C24H28N2O4 (space group #15), at 3 GPa
functional: HSE06+D3(BJ)
calculated smallest valence-to-conduction band gap at the same k-point: 2.065 eV
directional harmonic mean hole mass ⟨1/mh*⟩⁻¹: 1.912 m_0

HfZrI4Cl2 (space group #5), -1% biaxial strain in the (001) plane
functional: r2SCAN+D3(BJ)
calculated electronic band gap: 0.0 eV

Co3Ga2Ge2 (space group #166)
functional: r2SCAN meta-GGA
mean atomic volume: 13 Å^3/atom

InGaB2As4 (space group #1)
functional: GGA-PBEsol
E_form: 0.1 eV atom⁻¹

quaternary Heusler MnRhCoSn (space group F-43m)
functional: GGA-PBEsol
E_form: -0.2 eV atom⁻¹

BaTaP2 (space group R-3m)
functional: r2SCAN meta-GGA
compression modulus: 90 GPa

Ba3SSe2 (space group #71), +1.5% shear strain between [001] and [100]
functional: HSE06 hybrid DFT
calculated electronic band gap: 2.9 eV

Cs2CuSbCl6 (space group Fm-3m)
functional: HSE06 hybrid DFT
mean atomic volume: 29 Å^3/atom

NaAu3HfTe4 (space group #215), +3.6% biaxial strain in the (001) plane, other dimensions held
functional: HSE06 hybrid DFT
calculated electronic band gap: 1.1 eV

LuAlSi2 (space group #164)
functional: r2SCAN meta-GGA
mean density of states in a window of roughly ±0.2 eV centred on EF: 0.244 states/eV per atom
Voigt–Reuss–Hill shear modulus: 41.99 GPa
E_VRH: 108.7 GPa
c11: 153.6 GPa
c12: 83.31 GPa
c13: 51.65 GPa

TiPd3 (space group #59), +3% biaxial strain in the (001) plane
functional: SOGGA
remark: doubtful: the average over energy may be far from the value at the Fermi level itself, and can even change the other way
mean density of states in a window of roughly ±0.2 eV centred on EF: 0.531 states/eV per atom

TiNbCo3Al3 (space group #25)
functional: BLYP
net spin moment: 0.2 μB/atom

WTa3S7Te (space group #6)
functional: DFT-LDA
mean density of states in a window of roughly ±0.4 eV centred on EF: 0.561 states/eV per atom

SnPtSe4 (space group #12)
functional: rev-vdW-DF2
E_form: -0.4 eV atom⁻¹

Ti3MoAl2 (space group #164), -1.5% uniaxial strain along [0001]
functional: MS-B86bl
remark: doubtful: the cell may not be fully relaxed
axial stress under uniaxial loading (tensile positive): -3.928 GPa

CdMnTe2 (space group #8)
functional: HSE06 hybrid DFT
maximum spin magnetic moment on a single atom: 4.486 μB